Crystal  System  Functional  Remark  Vacuum level (VL) offset of the +P face with respect to the −P face [eV]
a free-standing (011) film of 8 cation layers cut from polar orthorhombic (Pca21) HfO2  polar axis c, in-plane lattice relaxed, with areas as cut, with 1 × (OH⁻ added on the positive face and H⁺ added on the negative face) per 37 Å² cell  r2SCAN on r2SCAN+rVV10 geometries  not checked against measurements; sensitive to the arrangement of H  1.03